{"compound": "vacancy-ordered double perovskite Rb2ZrCl6", "system": "neutral Cl self-interstitial (Cl_i), 36-atom cell, from the pure elements", "method": "GGA-PBEsol", "formation energy E_f [eV]": 0.99}
{"compound": "CuF3", "system": "neutral Cu vacancy in a sheet, 32-atom cell, F-rich", "method": "r²SCAN", "remark": "doubtful: two programs disagree under PBEsol", "formation energy E_f [eV]": 2.08}
{"compound": "La2TaN3O", "space_group": "Immm", "system": "neutral missing Ta atom (VTa), 35-atom cell, from the pure elements", "method": "HSE", "remark": "doubtful: it includes the strain energy of another functional's geometry", "formation energy E_f [eV]": 12.31}
{"compound": "Mo5Cr4", "space_group": "I4/mmm", "system": "neutral missing Mo atom (VMo) (8-fold site), 27-atom cell, Cr-rich", "method": "r²SCAN", "remark": "doubtful", "formation energy E_f [eV]": 3.00}